Within r²SCAN, an O atom (bonded to 1 In, 1 Ga and 1 Zn; 3.40 Å from the defect) at an O vacancy (charge 0; the missing O was bonded to 2 Ga and 1 Zn; nearest metals Zn at 1.6 Å, Ga at 1.8 Å, Ga at 1.8 Å, Zn at 3.2 Å and In at 3.4 Å) in amorphous InGaZnO4 generated with a cooling rate of 270 K/ps (remark: not checked against measurements; a learned potential made the glass; with the core hole its sign may differ) is found to have an O 1s binding energy shift in the initial-state approximation, relative to the O mean in the pristine film of -0.67 eV and an initial-state oxygen 1s core-electron binding energy minus that of the same atom without the defect of 0.11 eV.